Simulation summary

Q: What does r²SCAN give for an H on metal at an O vacancy holding two H (charge 0) in a-InGaZnO$_4$ (remark: such values missed their lab check, which had only other elements; a learned potential made the glass; some sites aren't minima in HSE06; some sites include a lasting rearrangement of the glass)?
A: The magnitude of the ²H NQCC C_Q, 30-site average is 0.063 MHz, the min. absolute ²H QCC (C_Q, 30 sites) is 0.031 MHz, the maximum magnitude of the ²H quadrupolar coupling constant C_Q over 30 sites is 0.102 MHz, the SD (1σ) of abs(C_Q) for ²H over 30 sites is 0.020 MHz, the size of the quadrupole coupling C_Q of ²H (mean over the 6 sites where it's bonded to 1 Ga and 1 Zn) is 0.076 MHz and the size of the quadrupole coupling C_Q of ²H (mean over the 5 sites where it's bonded to 2 In) is 0.052 MHz.

Task: estimate the r²SCAN result for an H on metal at an O vacancy holding two H (charge +2) in amorphous ternary oxide containing indium and gallium in a mole ratio of 3 to 1 (remark: such values missed their lab check, which had only other elements; a learned potential made the glass; some sites include a lasting rearrangement of the glass).
Answer: magnitude of the ²H NQCC C_Q, 4-site average 0.073 MHz, min. absolute ²H QCC (C_Q, 4 sites) 0.042 MHz, maximum magnitude of the ²H quadrupolar coupling constant C_Q over 4 sites 0.099 MHz and SD (1σ) of abs(C_Q) for ²H over 4 sites 0.024 MHz

Q: What does LAK on r2SCAN geometries give for a hydroxyl's H at interstitial H (charge +1) in amorphous In-Ga-Zn oxide (In:Ga:Zn = 3:2:1) (remark: such values missed their lab check, which had only other elements; a learned potential made the glass; some sites include a lasting rearrangement of the glass)?
A: The magnitude of the ²H NQCC C_Q, 8-site average is 0.239 MHz, the min. absolute ²H QCC (C_Q, 8 sites) is 0.149 MHz, the maximum magnitude of the ²H quadrupolar coupling constant C_Q over 8 sites is 0.284 MHz and the SD (1σ) of abs(C_Q) for ²H over 8 sites is 0.041 MHz.

Task: estimate the LAK on r2SCAN geometries result for an H on metal at an O vacancy holding one H (charge +1) in amorphous ternary oxide containing gallium and zinc in a mole ratio of 5 to 1 (remark: such values missed their lab check, which had only other elements; a learned potential made the glass; some sites include a lasting rearrangement of the glass).
Answer: magnitude of the ²H NQCC C_Q, 6-site average 0.083 MHz, min. absolute ²H QCC (C_Q, 6 sites) 0.063 MHz, maximum magnitude of the ²H quadrupolar coupling constant C_Q over 6 sites 0.110 MHz and SD (1σ) of abs(C_Q) for ²H over 6 sites 0.016 MHz

Task: estimate the r²SCAN result for an H on metal at an O vacancy holding one H (charge +1) in amorphous 2:1:1 indium-gallium-zinc oxide (remark: such values missed their lab check, which had only other elements; a learned potential made the glass; some sites include a lasting rearrangement of the glass).
Answer: size of the quadrupole coupling C_Q of ²H (mean over the 4 sites where it's bonded to 2 In and 1 Zn) 0.030 MHz and size of the quadrupole coupling C_Q of ²H (mean over the 3 sites where it's bonded to 1 In and 1 Ga) 0.063 MHz

Q: What does LAK on r2SCAN geometries give for a hydroxyl's H at interstitial H (charge +1) in amorphous 5:1:6 indium-gallium-zinc oxide (remark: such values missed their lab check, which had only other elements; a learned potential made the glass; some sites include a lasting rearrangement of the glass)?
A: The magnitude of the ²H NQCC C_Q, 16-site average is 0.248 MHz, the min. absolute ²H QCC (C_Q, 16 sites) is 0.158 MHz, the maximum magnitude of the ²H quadrupolar coupling constant C_Q over 16 sites is 0.305 MHz, the SD (1σ) of abs(C_Q) for ²H over 16 sites is 0.047 MHz, the ²H C_Q magnitude (mean of the 8 sites on O bonded to 2 In and 1 Zn) is 0.248 MHz and the ²H C_Q magnitude (mean of the 5 sites on O bonded to 1 In and 2 Zn) is 0.239 MHz.